r²SCAN+rVV10 gives AlAsO₃ [R3̄, #148] an effective electron mass mn* in the direction of lowest mass of 1.18 m0, an effective electron mass mn* in the direction of largest mass of 2.79 m0, a CB to CB+1 separation ΔE at the CBM k-point of 1.02 eV, a minimum interband spacing to the next-higher band over near-edge electron states of 0.55 eV, an absolute CBM offset between spin channels of 0.00 eV and an effective hole mass mh* along the direction of smallest mass of 0.97 m0. r2SCAN gives ScAlCO [P63mc] an effective electron mass mn* in the direction of lowest mass of 0.48 m0, an effective electron mass mn* in the direction of largest mass of 2.30 m0, a CB to CB+1 separation ΔE at the CBM k-point of 0.22 eV, a minimum interband spacing to the next-higher band over near-edge electron states of 0.08 eV, an absolute CBM offset between spin channels of 0.00 eV and an effective hole mass mh* along the direction of smallest mass of 0.66 m0.